Calculated properties

crystal & symmetry & theory & result \\
\hline
tetragonal ordered Mg0.25Cd0.25Zn0.5O & I-42m & DFT (r2SCAN) & rms displacement along one axis at 0 K (Mg) 0.050 Å; rms displacement along one axis at 0 K (Cd) 0.041 Å; rms displacement along one axis at 0 K (Zn) 0.044 Å; rms displacement along one axis at 0 K (O) 0.055 Å \\
Ba3CaIrO6 & R-3c & DFT (r2SCAN) & rms displacement along one axis at 0 K (Ba) 0.036 Å; rms displacement along one axis at 0 K (Ca) 0.045 Å; rms displacement along one axis at 0 K (Ir) 0.027 Å; rms displacement along one axis at 0 K (O) 0.059 Å \\
monoclinic Ba2SrUO6 & P21/c & DFT (r2SCAN) & rms displacement along one axis at 0 K (Ba) 0.039 Å; rms displacement along one axis at 0 K (Sr) 0.038 Å; rms displacement along one axis at 0 K (U) 0.026 Å; rms displacement along one axis at 0 K (O) 0.066 Å \\
orthorhombic CuAl2Si2O7F2 & Pnma & DFT (r2SCAN) & rms displacement along one axis at 0 K (Cu) 0.040 Å; rms displacement along one axis at 0 K (Al) 0.042 Å; rms displacement along one axis at 0 K (Si) 0.038 Å; rms displacement along one axis at 0 K (O) 0.051 Å; rms displacement along one axis at 0 K (F) 0.056 Å \\
ZnGaAlO4 & Imma & DFT (r2SCAN) & rms displacement along one axis at 0 K (Zn) 0.039 Å; rms displacement along one axis at 0 K (Ga) 0.035 Å; rms displacement along one axis at 0 K (Al) 0.042 Å; rms displacement along one axis at 0 K (O) 0.049 Å \\
alphaII-VO(PO4) & - & r2SCAN+rVV10 & rms displacement along one axis at 0 K (V) 0.039 Å; rms displacement along one axis at 0 K (P) 0.041 Å; rms displacement along one axis at 0 K (O) 0.059 Å \\
Tutton salt Tl2Mg(SeO4)2·6H2O & - & DFT (r2SCAN) & rms displacement along one axis at 0 K (Tl) 0.049 Å; rms displacement along one axis at 0 K (Mg) 0.059 Å; rms displacement along one axis at 0 K (H) 0.138 Å; rms displacement along one axis at 0 K (Se) 0.046 Å; rms displacement along one axis at 0 K (O) 0.076 Å \\
La2Mn2O3Se2 & I4/mmm & DFT (r2SCAN) & rms displacement along one axis at 0 K (La) 0.034 Å; rms displacement along one axis at 0 K (Mn) 0.052 Å; rms displacement along one axis at 0 K (O) 0.061 Å; rms displacement along one axis at 0 K (Se) 0.044 Å \\
monoclinic Ca2Zn2P3 & C2/m & DFT (r2SCAN) & rms displacement along one axis at 0 K (Ca) 0.051 Å; rms displacement along one axis at 0 K (Zn) 0.047 Å; rms displacement along one axis at 0 K (P) 0.050 Å \\
monoclinic Ca2MgRuO6 & P21/c & DFT (r2SCAN) & rms displacement along one axis at 0 K (Ca) 0.050 Å; rms displacement along one axis at 0 K (Mg) 0.048 Å; rms displacement along one axis at 0 K (Ru) 0.030 Å; rms displacement along one axis at 0 K (O) 0.057 Å \\
monoclinic SiP2O7 & P21/c & DFT (r2SCAN) & rms displacement along one axis at 0 K (Si) 0.040 Å; rms displacement along one axis at 0 K (P) 0.035 Å; rms displacement along one axis at 0 K (O) 0.052 Å \\
rhombohedral Al2CO & R-3m & DFT (r2SCAN) & rms displacement along one axis at 0 K (Al) 0.044 Å; rms displacement along one axis at 0 K (C) 0.050 Å; rms displacement along one axis at 0 K (O) 0.052 Å \\
BaNiO2 & Cmcm & r2SCAN+U & rms displacement along one axis at 0 K (Ba) 0.040 Å; rms displacement along one axis at 0 K (Ni) 0.040 Å; rms displacement along one axis at 0 K (O) 0.057 Å \\
monoclinic Sr2YPtO6 & P21/c & DFT (r2SCAN) & rms displacement along one axis at 0 K (Sr) 0.043 Å; rms displacement along one axis at 0 K (Y) 0.034 Å; rms displacement along one axis at 0 K (Pt) 0.025 Å; rms displacement along one axis at 0 K (O) 0.060 Å \\
tetragonal Ba2Ca2Sb2O & I4/mmm & r2SCAN+rVV10 & rms displacement along one axis at 0 K (Ba) 0.040 Å; rms displacement along one axis at 0 K (Ca) 0.052 Å; rms displacement along one axis at 0 K (Sb) 0.039 Å; rms displacement along one axis at 0 K (O) 0.066 Å \\
rhombohedral CrSiTe3 & R-3 & r2SCAN+rVV10 & rms displacement along one axis at 0 K (Cr) 0.045 Å; rms displacement along one axis at 0 K (Si) 0.051 Å; rms displacement along one axis at 0 K (Te) 0.039 Å \\
BiNiSbO6 & P42nm & r2SCAN+U & rms displacement along one axis at 0 K (Bi) 0.026 Å; rms displacement along one axis at 0 K (Ni) 0.038 Å; rms displacement along one axis at 0 K (Sb) 0.028 Å; rms displacement along one axis at 0 K (O) 0.055 Å \\
MnSn2I6 & P-31m & r2SCAN+U+rVV10 & rms displacement along one axis at 0 K (Mn) 0.059 Å; rms displacement along one axis at 0 K (Sn) 0.049 Å; rms displacement along one axis at 0 K (I) 0.049 Å \\
monoclinic LiCoF4 & P21/c & r2SCAN+U & rms displacement along one axis at 0 K (Li) 0.093 Å; rms displacement along one axis at 0 K (Co) 0.040 Å; rms displacement along one axis at 0 K (F) 0.063 Å \\
kesterite-type Cu2ZnSnS4 & - & DFT (r2SCAN) & rms displacement along one axis at 0 K (Cu) 0.053 Å; rms displacement along one axis at 0 K (Zn) 0.048 Å; rms displacement along one axis at 0 K (Sn) 0.038 Å; rms displacement along one axis at 0 K (S) 0.050 Å \\
cubic Bi4Si3O12 & I-43d & DFT (r2SCAN) & rms displacement along one axis at 0 K (Bi) 0.031 Å; rms displacement along one axis at 0 K (Si) 0.041 Å; rms displacement along one axis at 0 K (O) 0.062 Å \\
triclinic BaNiP2O7 & P-1 & r2SCAN+U & rms displacement along one axis at 0 K (Ba) 0.038 Å; rms displacement along one axis at 0 K (Ni) 0.042 Å; rms displacement along one axis at 0 K (P) 0.041 Å; rms displacement along one axis at 0 K (O) 0.059 Å \\
Fe-langasite Ba3Fe3NbSi2O14 & - & r2SCAN+U & rms displacement along one axis at 0 K (Ba) 0.038 Å; rms displacement along one axis at 0 K (Fe) 0.041 Å; rms displacement along one axis at 0 K (Nb) 0.036 Å; rms displacement along one axis at 0 K (Si) 0.043 Å; rms displacement along one axis at 0 K (O) 0.062 Å \\
rhombohedral Ca3ZnMnO6 & R-3c & r2SCAN+U & rms displacement along one axis at 0 K (Ca) 0.046 Å; rms displacement along one axis at 0 K (Zn) 0.043 Å; rms displacement along one axis at 0 K (Mn) 0.035 Å; rms displacement along one axis at 0 K (O) 0.057 Å \\
hP12-WB2 & P63/mmc & DFT (r2SCAN) & rms displacement along one axis at 0 K (W) 0.024 Å; rms displacement along one axis at 0 K (B) 0.051 Å \\
monoclinic Ca2MgN2 & P21/c & DFT (r2SCAN) & rms displacement along one axis at 0 K (Ca) 0.048 Å; rms displacement along one axis at 0 K (Mg) 0.052 Å; rms displacement along one axis at 0 K (N) 0.059 Å \\
monazite-type BiPO4 & - & DFT (r2SCAN) & rms displacement along one axis at 0 K (Bi) 0.034 Å; rms displacement along one axis at 0 K (P) 0.040 Å; rms displacement along one axis at 0 K (O) 0.059 Å \\
rhombohedral Ni3Sn4 & R-3m & DFT (r2SCAN) & rms displacement along one axis at 0 K (Ni) 0.043 Å; rms displacement along one axis at 0 K (Sn) 0.037 Å \\
monoclinic Lu2O2(O2) & C2/m & DFT (r2SCAN) & rms displacement along one axis at 0 K (Lu) 0.028 Å; rms displacement along one axis at 0 K (O) 0.053 Å \\
SnIrS & P21/c & DFT (r2SCAN) & rms displacement along one axis at 0 K (Sn) 0.033 Å; rms displacement along one axis at 0 K (Ir) 0.028 Å; rms displacement along one axis at 0 K (S) 0.045 Å \\
Gd5V2O12 & C2 & r2SCAN+U & rms displacement along one axis at 0 K (Gd) 0.030 Å; rms displacement along one axis at 0 K (V) 0.038 Å; rms displacement along one axis at 0 K (O) 0.055 Å \\
KNdSiS4 & P21 & r2SCAN+rVV10 & rms displacement along one axis at 0 K (K) 0.069 Å; rms displacement along one axis at 0 K (Nd) 0.039 Å; rms displacement along one axis at 0 K (Si) 0.049 Å; rms displacement along one axis at 0 K (S) 0.056 Å \\